{"compound": "cleavage of the Ge–O bond by HCl in water for the Ge(OH)3-OGeH3 cluster model of GeO2", "system": "3 additional explicit water molecules, 1 M preassociated etchant, associative pathway", "method": "LC-ωPBE-D3(BJ)/SMD//B3LYP-D4", "remark": "this method missed its lab check", "Gibbs energy change ΔG for forming the prereaction complex from the separated reactants at 25 °C [kJ/mol]": 11.2, "first transition-state free energy with respect to infinitely separated reactants (germanium–chlorine bond formation and hydrogen transfer, 25 °C) [kJ/mol]": 16.5, "Gibbs free energy of the intermediate (adduct) relative to the separated reactants at 25 °C [kJ/mol]": 16.2, "G_rel(TS2) at 25 °C (Ge–O bond rupture, isolated reactants = 0) [kJ/mol]": 32.4, "relative Gibbs energy of the post-reaction complex (25 °C, separated reactants as zero) [kJ/mol]": 17.8}
{"compound": "splitting of the Si–N linkage of Si(NHSiH3)(OSiH3)(OH)-NHSiH3 (a molecular model of silicon oxynitride) by HF acting with the H3O⁺ cation in aqueous media", "system": "3 additional explicit water molecules, 1 M preassociated etchant, associative pathway", "method": "r²SCAN-D4/SMD//B3LYP-D4", "remark": "this method missed its lab check", "Gibbs energy change ΔG for forming the prereaction complex from the separated reactants at 25 °C [kJ/mol]": 14.0, "first transition-state free energy with respect to infinitely separated reactants (silicon–fluorine bond formation and hydrogen transfer, 25 °C) [kJ/mol]": 29.4, "free-energy difference at 25 °C (first intermediate, an adduct, minus separated reactants) [kJ/mol]": -9.8, "G_rel of intermediate 2 (adduct, 25 °C, reference: reactants at infinite separation) [kJ/mol]": -8.9, "TS2 free energy referenced to the free reactants (H-transfer step, T = 25 °C) [kJ/mol]": -10.3, "ΔG(INT3, adduct) vs. separated reactants at 25 °C [kJ/mol]": -26.8}
{"compound": "the aqueous cleavage of the Si-Si bond of Si(OH)3-SiH3 (a cluster model of silicon) by HF", "system": "2 further explicit waters, etchant at 1 mol/L, associative path", "method": "DLPNO-CCSD(T)/CBS//B3LYP-D4 plus ωB97M-V/SMD solvation", "remark": "this method missed its lab check", "Gibbs energy change ΔG for forming the prereaction complex from the separated reactants at 25 °C [kJ/mol]": 24.3, "ΔG(separated reactants → TS1) for Si-F formation with 2 H transfers at 25 °C [kJ/mol]": 68.6, "Gibbs free energy of the intermediate (adduct) relative to the separated reactants at 25 °C [kJ/mol]": 62.3, "G(TS2) − G(separated reactants) for Si–Si breaking with 2 H transfers at 25 °C [kJ/mol]": 95.5, "relative Gibbs energy of the post-reaction complex (25 °C, separated reactants as zero) [kJ/mol]": -118.0}
{"compound": "aqueous oxidation of the Si-Si bond of SiH3-SiH3 (a cluster model of silicon) by peracetic acid", "system": "microsolvated by 3 additional waters, 1 mol/L etchant, concerted oxidation", "method": "PBE0-D3(BJ)/SMD//B3LYP-D4", "remark": "this method missed its lab check", "Gibbs energy change ΔG for forming the prereaction complex from the separated reactants at 25 °C [kJ/mol]": 22.6, "Gibbs energy of the transition state relative to the separated reactants (2 Si-O bonds form, Si-Si breaks, O-O breaks and H transfer, 25 °C) [kJ/mol]": 103.9, "relative Gibbs energy of the post-reaction complex (25 °C, separated reactants as zero) [kJ/mol]": -456.5}